Calculations on Ag(111) on BaAu2O4(110) with r2SCAN+rVV10 (remark: this method failed a lab check: work of separation) yield an interfacial work of separation of 1.35 J/m2.

With r2SCAN+rVV10, we obtain for Al(100) on MoN(10-10) an interfacial work of separation of 3.28 J/m2, a shortest interfacial contact distance of 1.97 Å and a junction contact potential of -0.0730 eV.

Calculations on Pnma PbBi2S4(100) on R-3m GeSb2Te4(0001) with r2SCAN+rVV10 yield an interfacial work of separation of 0.351 J/m2, a shortest interfacial contact distance of 3.36 Å and an interface dipole potential of 0.0103 eV.

Calculations on In(001) on Ta5N6(10-10), fit 2 with r2SCAN+rVV10 yield an interfacial work of separation of 2.34 J/m2, a shortest interfacial contact distance of 2.57 Å and a junction contact potential of 0.107 eV.

Calculations on Fm-3m Au(110) on Pnma Sr3GeO(100) with r2SCAN+rVV10 (remark: this method failed a lab check: work of separation) yield an interfacial work of separation of 2.35 J/m2.

With r2SCAN+rVV10, we obtain for GaAs(110) on LaScO3(100) an interfacial work of separation of 1.35 J/m2, a shortest interfacial contact distance of 1.94 Å and an interface dipole potential of 1.41 eV.

Calculations on LaBi(100) on SrGd2O4(001) with r2SCAN+rVV10 (remark: this method failed a lab check: work of separation) yield an interfacial work of separation of 1.08 J/m2.

With r2SCAN+rVV10, we obtain for MgTe2(100) on Rb2SnCl6(100) an interfacial work of separation of 0.228 J/m2, a shortest interfacial contact distance of 2.71 Å and an interface dipole potential of 1.39 eV.